Simulation summary

Crystal	Space group	Method	Atomic volume [Å³ per atom]
CsTe3V	C2221, no. 20	r2SCAN	35.3